{"formula": "Nb4 O12 V1", "sg": "P1", "xc": "HSE06", "high-frequency dielectric constant ε_∞": 4.96, "refractive index": 2.23, "optical birefringence": 0.075, "R (below E_g)": 0.145, "electronic contribution to the polarizability [Å³ per formula unit]": 29.2}
{"formula": "F6 In1 Nb1", "sg": "R-3", "xc": "HSE06", "high-frequency dielectric constant ε_∞": 2.48, "refractive index": 1.57, "optical birefringence": 0.056, "R (below E_g)": 0.050, "electronic contribution to the polarizability [Å³ per formula unit]": 11.9}
{"formula": "In6 S7", "sg": "P21/m", "xc": "r2SCAN", "high-frequency dielectric constant ε_∞": 8.76, "refractive index": 2.96, "optical birefringence": 0.087, "R (below E_g)": 0.245, "electronic contribution to the polarizability [Å³ per formula unit]": 52.4, "highest polar LO phonon frequency [cm-1]": 317}
{"formula": "Ba3 Ir1 La1 O6", "sg": "R-3c", "xc": "HSE06", "high-frequency dielectric constant ε_∞": 4.42, "refractive index": 2.10, "optical birefringence": 0.140, "R (below E_g)": 0.126, "electronic contribution to the polarizability [Å³ per formula unit]": 23.6}
{"formula": "B2 O6 Zn3", "sg": "P-1", "xc": "r2SCAN", "high-frequency dielectric constant ε_∞": 2.98, "ionic permittivity": 4.01, "refractive index": 1.73, "optical birefringence": 0.095, "R (below E_g)": 0.071, "electronic contribution to the polarizability [Å³ per formula unit]": 11.8, "experiment": "B2 O6 Zn3 (phase not stated): refractive index 1.669 (at 589 nm, least principal value)"}
{"formula": "hexagonal Y(OH)3", "sg": "P63/m", "xc": "HSE06", "high-frequency dielectric constant ε_∞": 3.00, "refractive index": 1.73, "optical birefringence": 0.049, "R (below E_g)": 0.072, "electronic contribution to the polarizability [Å³ per formula unit]": 5.76}
{"formula": "Ir1 P1 Sb1", "sg": "P21/c", "xc": "HSE06", "high-frequency dielectric constant ε_∞": 16.1, "refractive index": 4.01, "optical birefringence": 0.161, "R (below E_g)": 0.361, "electronic contribution to the polarizability [Å³ per formula unit]": 11.1}
{"formula": "F2 La1 S2 Y1", "sg": "P4mm", "xc": "HSE06", "high-frequency dielectric constant ε_∞": 5.03, "refractive index": 2.24, "optical birefringence": 0.253, "R (below E_g)": 0.147, "electronic contribution to the polarizability [Å³ per formula unit]": 14.5}
{"formula": "Dy1 Li1 O2", "sg": "P21/c", "xc": "HSE06", "high-frequency dielectric constant ε_∞": 3.33, "refractive index": 1.83, "optical birefringence": 0.026, "R (below E_g)": 0.085, "electronic contribution to the polarizability [Å³ per formula unit]": 5.40}
{"formula": "S2 Sn1 Sr1", "sg": "Cm", "xc": "HSE06", "high-frequency dielectric constant ε_∞": 9.17, "refractive index": 3.03, "optical birefringence": 0.553, "R (below E_g)": 0.254, "electronic contribution to the polarizability [Å³ per formula unit]": 18.3}
{"formula": "BaSn2S4", "sg": "Pnma", "xc": "HSE06", "high-frequency dielectric constant ε_∞": 5.26, "refractive index": 2.29, "optical birefringence": 0.250, "R (below E_g)": 0.154, "electronic contribution to the polarizability [Å³ per formula unit]": 30.8}
{"formula": "monoclinic Li2Fe(SO4)2", "xc": "r2SCAN+U and HSE06", "high-frequency dielectric constant ε_∞": 2.45, "ionic permittivity": 3.32, "refractive index": 1.57, "optical birefringence": 0.016, "R (below E_g)": 0.049, "electronic contribution to the polarizability [Å³ per formula unit]": 11.9}
{"formula": "B3 In1 O9 Sr3", "sg": "R-3", "xc": "HSE06", "high-frequency dielectric constant ε_∞": 3.00, "refractive index": 1.73, "optical birefringence": 0.029, "R (below E_g)": 0.072, "electronic contribution to the polarizability [Å³ per formula unit]": 18.8}
{"formula": "Be1 Hg3 Te4", "sg": "I-42m", "xc": "r2SCAN and r2SCAN+rVV10", "high-frequency dielectric constant ε_∞": 11.6, "ionic permittivity": 7.59, "refractive index": 3.41, "optical birefringence": 0.088, "R (below E_g)": 0.299, "electronic contribution to the polarizability [Å³ per formula unit]": 46.2}
{"formula": "CoCl2·2H2O", "sg": "C2/m", "xc": "r2SCAN+U+rVV10 and HSE06", "remark": "has imaginary modes", "high-frequency dielectric constant ε_∞": 2.84, "ionic permittivity": 4.78, "refractive index": 1.68, "optical birefringence": 0.094, "R (below E_g)": 0.065, "electronic contribution to the polarizability [Å³ per formula unit]": 9.65, "experiment": "refractive index 1.62"}
{"formula": "Cd2 Cl1 P3", "sg": "C2/c", "xc": "r2SCAN", "high-frequency dielectric constant ε_∞": 7.61, "ionic permittivity": 5.85, "refractive index": 2.76, "optical birefringence": 0.238, "R (below E_g)": 0.219, "electronic contribution to the polarizability [Å³ per formula unit]": 22.3}
{"formula": "In1 Li1 O8 Rh4", "sg": "F-43m", "xc": "r2SCAN", "high-frequency dielectric constant ε_∞": 7.26, "ionic permittivity": 3.65, "refractive index": 2.69, "optical birefringence": 0.000, "R (below E_g)": 0.210, "electronic contribution to the polarizability [Å³ per formula unit]": 26.1}
{"formula": "Fe1 Nd3 O6", "sg": "Cmc21", "xc": "r2SCAN+U and HSE06", "high-frequency dielectric constant ε_∞": 4.02, "ionic permittivity": 10.4, "refractive index": 2.01, "optical birefringence": 0.040, "R (below E_g)": 0.112, "electronic contribution to the polarizability [Å³ per formula unit]": 18.0}
{"formula": "Cu1 Hf1 In1 S3", "sg": "Cmcm", "xc": "r2SCAN", "high-frequency dielectric constant ε_∞": 10.2, "ionic permittivity": 51.7, "refractive index": 3.19, "optical birefringence": 0.246, "R (below E_g)": 0.273, "electronic contribution to the polarizability [Å³ per formula unit]": 22.6}
{"formula": "AuInS2", "sg": "Ibam", "xc": "r2SCAN and r2SCAN+rVV10", "high-frequency dielectric constant ε_∞": 6.46, "ionic permittivity": 2.07, "refractive index": 2.54, "optical birefringence": 0.360, "R (below E_g)": 0.189, "electronic contribution to the polarizability [Å³ per formula unit]": 14.7}
{"formula": "Ni2 O7 S1", "sg": "Pmn21", "xc": "HSE06", "high-frequency dielectric constant ε_∞": 3.43, "refractive index": 1.85, "optical birefringence": 0.143, "R (below E_g)": 0.089, "electronic contribution to the polarizability [Å³ per formula unit]": 11.1}
{"formula": "half-Heusler TiIrAs", "xc": "r2SCAN", "high-frequency dielectric constant ε_∞": 16.9, "ionic permittivity": 7.24, "refractive index": 4.11, "optical birefringence": 0.000, "R (below E_g)": 0.371, "electronic contribution to the polarizability [Å³ per formula unit]": 10.3}
{"formula": "Cs1 Ho1 S4 Si1", "sg": "P212121", "xc": "r2SCAN and r2SCAN+rVV10", "high-frequency dielectric constant ε_∞": 4.33, "ionic permittivity": 4.61, "refractive index": 2.08, "optical birefringence": 0.207, "R (below E_g)": 0.123, "electronic contribution to the polarizability [Å³ per formula unit]": 23.0}
{"formula": "Lu15 O24 Y1", "sg": "C2", "xc": "HSE06", "high-frequency dielectric constant ε_∞": 3.62, "refractive index": 1.90, "optical birefringence": 0.001, "R (below E_g)": 0.097, "electronic contribution to the polarizability [Å³ per formula unit]": 62.2}